BaFe2P2Cl2 (C2/m) by DFT-PBEsol → ΔEf -0.65 eV per atom
HfZr2TiO8 (P-4m2) by MACE-MPA-0+D3(BJ) (machine-learned potential) → ΔEf -3.46 eV per atom
MoV₃Se₈ (C2/m, No. 12) by DFT-PBEsol → ΔEf -0.58 eV per atom
SrSc₂NbO₆ (R32, No. 155) by MS2 (remark: doubtful: it includes the strain energy of another functional's geometry) → ΔEf -3.04 eV per atom
In2NP (P-6m2) by DFT (LDA) → ΔEf 0.64 eV per atom
MoVS₂Te₂ (P3m1, No. 156) by rVV10 (remark: doubtful: it includes the strain energy of another functional's geometry) → ΔEf -0.51 eV per atom
Ga₂BiI (P6̄m2, No. 187) by revPBE (remark: doubtful: it includes the strain energy of another functional's geometry) → ΔEf -0.03 eV per atom
Zn₄S₅F₃ (Imm2, No. 44) by DFT-PBEsol (remark: doubtful: it includes the strain energy of another functional's geometry) → ΔEf -0.76 eV per atom
Mn5Si3-type Mo₅Si₃ by revPBE (remark: doubtful: it includes the strain energy of another functional's geometry) → ΔEf -0.30 eV per atom; vs measured: Mo5Si3 (I4/mcm): formation enthalpy -280.3 kJ/mol, or -0.36318 eV/atom
BiInH₆ (Fm3̄m, No. 225) by DFT-PBEsol → ΔEf 0.38 eV per atom
rock-salt GeS by optB88-vdW → ΔEf -0.43 eV per atom; vs measured: GeS (orthorhombic, Pnma): formation enthalpy -69 kJ/mol, or -0.358 eV/atom
Cd4SSeTe2 (Pmm2) by DFT-PBE → ΔEf -0.36 eV per atom
ZrTaV₂Si₄ (Pmmm, No. 47) by DFT-PBEsol → ΔEf -0.36 eV per atom
LaAl₂Ge₂ (P3̄m1, No. 164) by DFT-PBEsol → ΔEf -0.50 eV per atom
ZrTe2I2, sheet by DFT (r2SCAN) → ΔEf -0.94 eV per atom
LiAgNiF₄ (P4₁22, No. 91) by PBE+U → ΔEf -2.23 eV per atom
Ir₃Se₈ (R3̄, No. 148) by DFT-PBEsol → ΔEf -0.33 eV per atom
TiPt₃S₆Se₂ (P3m1, No. 156) by PBE+D3(BJ) → ΔEf -0.65 eV per atom
ErPt2Si2 (I4/mmm) by MACE-MPA-0 (machine-learned potential) → ΔEf -1.01 eV per atom
MoIr (P6̄m2, No. 187) by SevenNet-l3i5 (machine-learned potential) → ΔEf -0.23 eV per atom
Rb₂PtGe₂ (P3̄m1, No. 164) by PET-OMat-S (machine-learned potential) → ΔEf -0.09 eV per atom
RuNi₂Cu (Cmmm, No. 65) by DFT (LDA) → ΔEf 0.13 eV per atom
HfSi₅Ge₆ (P3m1, No. 156) by PET-MAD-S 1.6 (machine-learned potential) → ΔEf 0.11 eV per atom
ScPb₂TaO₆ (C2/m, No. 12) by DFT (r2SCAN) → ΔEf -2.63 eV per atom